First-principles data

| crystal | symmetry | case | method | surface energy γ [J/m2] |
|---|---|---|---|---|
| trigonal Ga2AlAs3(11-20) | P3m1 | 6.0 Å thin film | r2SCAN | 0.8 |